Simulation summary

compound	system	method	remark	⁶⁷Zn isotropic hyperfine parameter A_iso [MHz]	smallest-magnitude principal value of the ⁶⁷Zn hyperfine tensor [MHz]	⁶⁷Zn HFC tensor principal value of intermediate magnitude [MHz]	⁶⁷Zn HFC tensor principal value of greatest magnitude [MHz]
amorphous mixed oxide of indium, gallium and zinc in the atomic proportions 1:1:4	Zn atom (neighbours O at 1.93, 1.98 and 2.02 Å; nearest metal Zn at 2.93 Å; 1.89 Å from the defect) with the most spin in its sphere at an O vacancy (charge +1; the missing O was bonded to 4 Zn; nearest metals Zn at 1.9 Å, Zn at 1.9 Å, Zn at 2.7 Å, Zn at 2.7 Å and Zn at 3.4 Å)	HSE06 on r2SCAN geometries	not checked against measurements; a learned potential made the glass; it may ionize in a larger cell; the isotropic part lacks core polarization; this form is never the stable one in HSE06	386	375	376	408